transition-state theory on r²SCAN+rVV10 predicts that the reaction BuSH → SBu* + H* (by S-H scission; BuSH = butanethiol) on amorphous HfO$_2$ surface with an OH density of 6.7 nm⁻² (in-plane cell area 1.19 nm², pressure of the gas 10 Pa) (remark: this method missed its lab check on sticking probabilities; one patch of a glass that a learned potential made; the product can fall back, so it assumes a further step that takes 1 s; the product is barely a minimum; with estimated vibrations) has a log10 of the net rate per site in s⁻¹ at 150 °C, for this reaction in the absence of competing ones of -3.9, a log10 of the net rate per site in s⁻¹ at 250 °C, for this reaction in the absence of competing ones of -5.9, a log10 of the net rate per site in s⁻¹ at 350 °C, for this reaction in the absence of competing ones of -7.2 and a log10 of the net rate per site in s⁻¹ at 450 °C, for this reaction in the absence of competing ones of -8.1.
PBE0-D3(BJ)/SMD//B3LYP-D4 gives the aqueous cleavage of the Si-Si bond of Si(OH)-Si under the dimer of a nine-atom cage cut from Si(100) and capped with H (a cluster model of silicon) by water (3 further explicit waters, in pure water, direct path with no adduct) (remark: this method missed its lab check) a G$_{rel}$ of the reactant complex (RC) at 25 °C, with the infinitely separated reactants set to zero of 9.2 kJ/mol, a ΔG‡ relative to separated reactants at 25 °C (TS1: Si–O forming, Si–Si breaking, H transfer) of 90.3 kJ/mol, a free energy at 25 °C of the bond-cleaved intermediate with a new group on the centre, relative to the isolated reactants of 80.0 kJ/mol, a TS2 free energy vs. free reactants (2 H transfers, 25 °C) of 78.1 kJ/mol and a ΔG of the product complex vs. separated reactants (25 °C) of -55.4 kJ/mol.
r²SCAN + T-matrix and Boltzmann transport predicts that an O$_{\mathrm{As}}$ center in cubic AlAs (BTE-RTA, T = 300 K, off-centre O with q = -1, n$_{def}$ = 1 × 10^20 cm^-3, phonon–electron scattering omitted) (remark: this method missed its lab check on dopants that give free carriers; the defect's scattering is probably a little low) has a frequency at which the cumulative κ$_L$ reaches 50% of its total of 1.5 THz and a phonon mean-free-path threshold below which 50% of heat conduction occurs of 270 nm.
r²SCAN+rVV10 predicts that HfCl$_4$ on Si(111) terminated by one H atom per surface Si atom (non-dissociative adsorption, θ = 0.87 nm⁻²) (remark: not checked against measurements) has an adsorption energy, defined as E(adsorbate/surface) − E(surface) − E(free adsorbate) of -0.35 eV.